First-principles data

Cs3IO5 (space group #63)
functional: DFT-r2SCAN
bulk modulus K: 29 GPa